Computed values

An O atom (bonded to 1 Ga and 3 Zn; to 1 Ga and 2 Zn without the defect; 3.93 Å from the defect) at an O vacancy holding two H (charge +2; as one H on metal and a hydroxyl; the missing O was bonded to 2 In and 1 Ga; nearest metals Ga at 1.8 Å, In at 2.4 Å, Zn at 2.9 Å, In at 3.0 Å and In at 3.7 Å) in a-InGaZnO4 cooled at a rate of 270 × 10¹² K/s was studied in r²SCAN (remark: not checked against measurements; a learned potential made the glass; without the cell's charged background, about 0.2 eV higher per unit of positive charge; with the core hole its sign may differ), where its O 1s XPS binding energy shift (initial-state approximation) referenced to the mean of all O sites in the defect-free film equals -0.03 eV and its O 1s binding energy shift in the initial-state approximation, relative to the same atom without the defect equals 0.69 eV.